| crystal | symmetry | system | method | remark | ionization potential [eV] |
|---|---|---|---|---|---|
| Li2H6PtO6 | P-3 | sheet, 2 layers | DFT (LDA) | - | 4.5 |
| FrCrSe2 | R3m | (11-20) surface, 7.7 Å film | DFT-r2SCAN | - | 2.5 |
| BaSn5Te6 | C2/m | (010) surface, 13.6 Å film | DFT-PBEsol | - | 4.8 |
| (100) Si2CGe surface | C2 | 6.9 Å film | DFT-r2SCAN | - | 5.1 |
| Sr2AuBi | Fm-3m | (110) surface, 5.6 Å film | HSE12s | - | 3.2 |
| Al2CO (aluminum monoxycarbide) | I-42d | (110)-oriented surface, 6.2 Å film | DFT-PBEsol | - | 5.3 |
| (001) BaSnS3 surface | Pnma | 14.5 Å film | DFT-PBEsol | - | 4.8 |
| K2UO4 (potassium uranate) | I4/mmm | (001)-oriented surface, 19.8 Å film | DFT-HSE06 | - | 4.8 |
| (11-20) ordered GaP0.2As0.6Sb0.2 surface | R3m | 4.0 Å film | DFT-r2SCAN | - | 5.4 |
| (100) Ca2MgSe3 surface | Immm | 4.0 Å film | PBEsol+D3(BJ) | - | 5.0 |
| (100) ordered Hg0.5Zn0.5Se surface | Pna21 | 14.3 Å film | PBEsol+D3(BJ) | - | 5.5 |
| Ba2TaN3 | C2/c | (001) surface, 13.2 Å film | rev-vdW-DF2 | - | 3.7 |
| (100) ordered InP0.4As0.6 surface | C2 | 4.7 Å film | DFT-r2SCAN | - | 4.9 |
| (110) PbSn2S2Se surface | Cmc21 | 11.3 Å film | DFT-r2SCAN | doubtful: the cell's symmetry or starting geometry may have kept it from a lower structure | 4.8 |
| (11-20) Y2ScAlO6 surface | R-3 | 5.5 Å film | HSE03 | - | 6.9 |
| (010) CaPb2Te3 surface | Immm | 16.0 Å film | DFT-r2SCAN | - | 4.7 |